DFT results

Crystal & Space group & Functional & RPA underestimate of E_coh [eV/atom] \\
\hline
B2 Na4 O5 & C2/c, #15 & derived from diffusion Monte Carlo on cohesion (with LDA's fixed nodes) and from the RPA on formation and cohesion (on r2SCAN's orbitals) & 0.25 \\